Simulation summary

Calculations on AcFBrI (R3m) with HSE06+D3(BJ) yield a calculated smallest direct gap of 4.599 eV.

With DFT-PBEsol, we obtain for AgInGeO4(100) surface (I-4) (13.5-Å-thick slab) a calculated smallest direct gap of 0.821 eV.

With DFT-r2SCAN, we obtain for CdSbO2Cl(110) surface (P2_1/m) (6.6-Å-thick slab) a calculated smallest direct gap of 3.108 eV.

With DFT-PBEsol, we obtain for Ca2SnTe3 (Immm) a calculated smallest direct gap of 1.199 eV.

With DFT-HSE06, we obtain for the (100) surface of BaCaCdPAs (Cmc21) (4.4 Å film) a calculated smallest direct gap of 1.292 eV.

With DFT-HSE06, we obtain for Cs2CuAuCl2Br4 (I4/mmm) a calculated smallest direct gap of 1.435 eV.

Calculations on LuTlPo2 (R-3m) with DFT-HSE06 yield a calculated smallest direct gap of 1.175 eV.

Calculations on scheelite-type potassium pertechnetate with DFT-r2SCAN yield a calculated smallest direct gap of 3.741 eV.